Simulation summary

Q: What does harmonic transition-state theory on rev-vdW-DF2 give for Rh(acac)(CO)<sub>2</sub>(a) → Rh(acac)(CO)(a) + CO(a) over Rh(211) carrying a preadsorbed O layer of 7.9 per nm² (1.78 nm² cell, acac: acetylacetonate) (remark: this method missed its lab check on clean surfaces' barriers; may be too fast, as any rise to the separated fragments isn't counted)?
A: The log10 of the reactive sticking coefficient at 300 °C, neglecting site blocking by the layer is -1.0.

Q: What does harmonic transition-state theory on r²SCAN+rVV10//rev-vdW-DF2 give for the reaction MoH2(EtCp)2* → MoH2(cyclo[C(CH2CH2)CHCHCHCH])(EtCp)* + H* on Mo(110) precovered with 9.1 O per nm² (A = 1.75 nm²) (remark: the same calculation in rev-vdW-DF2 missed its lab check on clean surfaces' barriers; may be too fast, as any rise to the separated fragments isn't counted)?
A: The log10 of the reactive sticking coefficient at 300 °C, neglecting site blocking by the layer is 0.0.

Q: What does harmonic transition-state theory on r²SCAN+rVV10//rev-vdW-DF2 give for RuOF4(ads) → RuF4(ads) + O(ads) on Ru(0001) at a Zn precoverage of 15.7 nm⁻² (1.02 nm² cell) (remark: the same calculation in rev-vdW-DF2 missed its lab check on clean surfaces' barriers; the barrier may be far too high, as the path may not begin at the reactant's lowest pose; may be too fast, as any rise to the separated fragments isn't counted)?
A: The log10 γ at 300 °C, γ = reaction probability per gas-surface collision is 0.0.

Q: What does harmonic transition-state theory on RPBE//rev-vdW-DF2 give for the reaction Ir(EtCp)(CO)2* → Ir(EtCp)(CO)* + CO* on Ir(111) precovered with 5.6 CO per nm² (A = 1.61 nm²) (remark: any barrier to entering the layer is left out; may be too fast, as any rise to the separated fragments isn't counted)?
A: The log10 of the reactive sticking coefficient at 300 °C, neglecting site blocking by the layer is -14.0.

Q: What does harmonic transition-state theory on r²SCAN+rVV10//rev-vdW-DF2 give for the splitting of surface-bound Nb(CH<sub>3</sub>)<sub>3</sub>Cl<sub>2</sub> into adsorbed Nb(CH<sub>2</sub>)(CH<sub>3</sub>)<sub>2</sub>Cl<sub>2</sub> and one hydrogen adatom on the silicon-terminated (10-12) face of NbSi<sub>2</sub> precovered with 7.8 chlorine atoms per square nanometer (A = 1.53 nm²) (remark: the same calculation in rev-vdW-DF2 missed its lab check on clean surfaces' barriers; the layer has a lower arrangement that the search missed; the surface itself rearranges; the layer rearranges into a higher form than its reference, and a lower one may exist; may be too fast, as any rise to the separated fragments isn't counted)?
A: The log10 of the reactive sticking coefficient at 300 °C, neglecting site blocking by the layer is -20.9.

Task: estimate the harmonic transition-state theory on rev-vdW-DF2 result for the reaction Al(N(CH3)2)3* → Al(N(CH3)2)2* + N(CH3)2* on Al/Ni-terminated NiAl(110) precovered with 1.2 iPr-amd per nm² (1.64 nm² cell, iPr-amd: N,N'-diisopropylacetamidinate) (remark: this method missed its lab check on clean surfaces' barriers; any barrier to entering the layer is left out; may be too fast, as any rise to the separated fragments isn't counted).
Answer: log10 of the reactive sticking coefficient at 300 °C, neglecting site blocking by the layer -0.5

Task: estimate the harmonic transition-state theory on optB88-vdW//rev-vdW-DF2 result for I loss from TaI<sub>5</sub>* to give TaI<sub>4</sub>* and I* on the Si-terminated (10-12) facet of TaSi<sub>2</sub> already carrying 11.8 Si adatoms per nm² (A = 1.53 nm²) (remark: the same calculation in rev-vdW-DF2 missed its lab check on clean surfaces' barriers; the saddle has no imaginary mode on a rigid slab; may be too fast, as any rise to the separated fragments isn't counted).
Answer: log10 γ at 300 °C, γ = reaction probability per gas-surface collision 0.0